Computed values

With PBE, we obtain for β-LiPb [Pm-3m] a K0 of 32 GPa.
Calculations on C3HfTa2 [I4/mmm, No. 139] with SevenNet-l3i5 (machine-learned potential) yield a K0 of 286 GPa.
With PBEsol, we obtain for Al [Fm-3m] a K0 of 83 GPa. Measurements on Al (Fm-3m) find a bulk modulus of 75 GPa (adiabatic).
With r2SCAN, we obtain for CHfNZr [P4/mmm, No. 123] a K0 of 257 GPa.
With SevenNet-0 (machine-learned potential), we obtain for HgNa2S2 [I4/mmm, No. 139] (remark: doubtful: the cell is unstable against strain in DFT) a K0 of 21 GPa.
Calculations on LiNa2Sb [P63mc, No. 186] with PET-OMAD-S (machine-learned potential) yield a K0 of 19 GPa.
With PET-OMat-S (machine-learned potential), we obtain for PtTa2W [P4/mmm, No. 123] a K0 of 236 GPa.
Calculations on F3INa4 [Pm-3m, No. 221] with PBEsol yield a K0 of 27 GPa.
With PET-OMat-S (machine-learned potential), we obtain for MoSi4W [Cmmm, No. 65] a K0 of 209 GPa.
Calculations on GaNi2Sc [Fm-3m, No. 225] with PET-OMAD-S (machine-learned potential) yield a K0 of 138 GPa.
With PET-OMAD-S (machine-learned potential), we obtain for AgRh3Sc4 [Im-3m, No. 229] a K0 of 127 GPa.
Calculations on Ir2Sb [Fm-3m, No. 225] with MACE-MPA-0 (machine-learned potential) yield a K0 of 181 GPa.